Simulation summary

slab model of the tetragonal ZrO2 (101) surface (P42/nmc, free-standing, 6 cation layers), indexed to lattice parameters 3.6, 3.6 and 5.2 Å, clean slab, each 45 Å² surface cell containing 1 O vacancy and 2 Dy on outermost-layer Zr sites by one-shot HSE06 on r²SCAN+rVV10 orbitals and geometries (remark: not checked against measurements) → solution energy per Dy from bixbyite-type (C-type) Dy2O3, precipitating monoclinic ZrO2 -0.702 eV per Dy